Simulation summary

When ordered Sr0.25Ca0.75S in P4/mmm (+1.5% uniaxial strain along [110]) is calculated with PET-OMat-S (machine-learned potential), the strain energy is 1.796 meV/atom and the uniaxial tensile stress (negative in compression) is 1.514 GPa. When BaPdCuGa in R3m (-3% biaxial strain in the (0001) plane) is calculated with DFT-HSE06 (remark: doubtful), the strain energy is 21.13 meV/atom. We ran optB88-vdW on ordered SrSe0.8Te0.2 in Immm (+2.4% uniaxial strain along [001]) and found that its strain energy is 3.459 meV/atom and its uniaxial tensile stress (negative in compression) is 1.431 GPa. When wurtzite Si0.5Ge0.5 (+1.2% biaxial strain in the (0001) plane) is calculated with Tersoff (force field), the strain energy is 3.766 meV/atom and the mean in-plane normal stress in the tension-positive convention is 2.322 GPa. We ran DFT-r2SCAN on Cd2GeSe4 in I-42m (+2.4% biaxial strain in the (001) plane, other dimensions held) and found that its strain energy is 6.060 meV/atom and its mean in-plane normal stress in the tension-positive convention is 1.352 GPa. We ran PET-MAD-S 1.6 (machine-learned potential) on ordered MgAl0.5Ga1.5O4 in R-3m (+3% shear strain between [11-20] and [1-100]) and found that its strain energy is 2.802 meV/atom and its τ is 2.946 GPa. We ran r2SCAN+D3(BJ) on rutile germanium dioxide (+2% uniaxial strain along [110], other dimensions held) and found that its strain energy is 5.770 meV/atom and its uniaxial tensile stress (negative in compression) is 9.681 GPa. When ScSb2Se2S2Br in C2/m (-2% uniaxial strain along [010]) is calculated with r2SCAN+D3(BJ), the strain energy is 2.777 meV/atom and the uniaxial tensile stress (negative in compression) is -1.784 GPa. When BSi2P in I-42d (+1.2% uniaxial strain along [100]) is calculated with DFT-r2SCAN, the strain energy is 1.374 meV/atom and the uniaxial tensile stress (negative in compression) is 2.467 GPa. When ScAlPAs in R3m (+1% biaxial strain in the (11-20) plane) is calculated with PET-MAD-S 1.6 (machine-learned potential), the strain energy is 1.768 meV/atom and the mean in-plane normal stress in the tension-positive convention is 1.181 GPa. When Na2SrPbCl6 in R3 (+3.38% shear strain between [11-20] and [1-100]) is calculated with DFT-PBEsol, the strain energy is 0.716 meV/atom and the τ is 0.242 GPa. When VGa in Cmcm (+1.5% biaxial strain in the (001) plane) is calculated with CHGNet 0.3.0 (machine-learned potential), the strain energy is 1.997 meV/atom and the mean in-plane normal stress in the tension-positive convention is 1.476 GPa. We ran GFN1-xTB (tight binding) on B1 silver chloride (+1.6% uniaxial strain along [111], other dimensions held) and found that its strain energy is 1.147 meV/atom and its uniaxial tensile stress (negative in compression) is 1.056 GPa. When Cs4TlBr5 in I4 (+1% biaxial strain in the (001) plane, other dimensions held) is calculated with MACE-MPA-0 (machine-learned potential), the strain energy is 0.753 meV/atom and the mean in-plane normal stress in the tension-positive convention is 0.242 GPa. We ran DFT-PBEsol on LaBi2O4Br in P4/mmm (+0.8% uniaxial strain along [100]) and found that its strain energy is 0.418 meV/atom and its uniaxial tensile stress (negative in compression) is 0.931 GPa. We ran PET-OMat-S (machine-learned potential) on ordered Ge2.5Si0.5N4 in F-43m (+1.5% biaxial strain in the (111) plane, other dimensions held) and found that its strain energy is 7.851 meV/atom and its mean in-plane normal stress in the tension-positive convention is 8.220 GPa. We ran DFT-PBEsol on ordered Mg0.5Zn0.5BeS2 in P-42m (+2% biaxial strain in the (001) plane) and found that its strain energy is 4.427 meV/atom and its mean in-plane normal stress in the tension-positive convention is 2.001 GPa. When B4PAsSb2 in I-42m (+3% biaxial strain in the (001) plane, other dimensions held) is calculated with DFT (LDA), the strain energy is 24.44 meV/atom and the mean in-plane normal stress in the tension-positive convention is 8.303 GPa. We ran PET-OMat-S (machine-learned potential) on cubic boron arsenide (+2.25% shear strain between [110] and [001]) and found that its strain energy is 2.931 meV/atom and its τ is 3.023 GPa. When BiSbSTeSe in Cm (-1% biaxial strain in the (100) plane) is calculated with rVV10, the strain energy is 1.384 meV/atom and the mean in-plane normal stress in the tension-positive convention is -0.740 GPa. When Zn3CoN in P4/mmm (-1% uniaxial strain along [001]) is calculated with SevenNet-0 (machine-learned potential), the strain energy is 0.616 meV/atom and the uniaxial tensile stress (negative in compression) is -1.582 GPa. We ran DFT-HSE06 on Ti2NbV2Fe in C2/m (-1.5% biaxial strain in the (100) plane) and found that its strain energy is 6.336 meV/atom and its mean in-plane normal stress in the tension-positive convention is -4.602 GPa. We ran PET-MAD-S 1.6 (machine-learned potential) on lutetium pyrosilicate in C2/m (-3% biaxial strain in the (100) plane) and found that its strain energy is 14.62 meV/atom and its mean in-plane normal stress in the tension-positive convention is -6.453 GPa. When Zn2SnSiAs4 in I-42m (+1.6% biaxial strain in the (001) plane) is calculated with DFT-r2SCAN, the strain energy is 3.951 meV/atom and the mean in-plane normal stress in the tension-positive convention is 1.663 GPa. When Ta2NbWRu2 in Cmmm (-3% uniaxial strain along [001]) is calculated with PET-OMAD-S (machine-learned potential), the strain energy is 10.73 meV/atom and the uniaxial tensile stress (negative in compression) is -7.393 GPa. When beta-strontium cyanamide in R-3m (+3.6% shear strain between [11-20] and [0001]) is calculated with BEEF-vdW, the strain energy is 0.406 meV/atom and the τ is 0.209 GPa. When scandium(III) selenide in Immm (+0.5% uniaxial strain along [010]) is calculated with SCAN+rVV10, the strain energy is 0.165 meV/atom and the uniaxial tensile stress (negative in compression) is 0.700 GPa. We ran PBEsol+D3(BJ) on cubic strontium chloride (-2.4% uniaxial strain along [110], other dimensions held) and found that its strain energy is 3.399 meV/atom and its uniaxial tensile stress (negative in compression) is -1.559 GPa. We ran DFT-PBEsol on SiO2 in Ibam (-3.6% uniaxial strain along [100]) and found that its strain energy is 2.192 meV/atom and its uniaxial tensile stress (negative in compression) is -1.592 GPa. When zincblende indium antimonide in F-43m (-2% uniaxial strain along [110]) is calculated with PET-OMAD-S+D3(BJ) (machine-learned potential), the strain energy is 2.540 meV/atom and the uniaxial tensile stress (negative in compression) is -1.215 GPa. When ordered BeSn0.5Si0.5P2 in I-4 (+3% biaxial strain in the (001) plane, other dimensions held) is calculated with DFT-r2SCAN, the strain energy is 20.03 meV/atom and the mean in-plane normal stress in the tension-positive convention is 5.497 GPa. We ran PET-OMat-S+D3(BJ) (machine-learned potential) on RbAuC2 in P4/mmm (-4.5% uniaxial strain along [001]) and found that its strain energy is 70.79 meV/atom and its uniaxial tensile stress (negative in compression) is -21.08 GPa.